Simulation summary

Task: estimate the r2SCAN+rVV10 result for isobutane adsorbed on α-cristobalite SiO2(101) with 4.9 single silanols per nm² (0.61 intact molecules per nm²) (remark: this method missed its lab check).
Answer: E_ad (negative values indicate attraction to the surface) -0.36 eV

Q: What does HSE06-D3//r2SCAN+rVV10 give for SnCl₂ adsorbed on hydroxylated α-Al₂O₃(0001) with 15.3 × 10¹⁴ bridging OH per cm² (0.73 intact molecules per nm²) (remark: not checked against measurements)?
A: The E_ad (negative values indicate attraction to the surface) is -2.10 eV.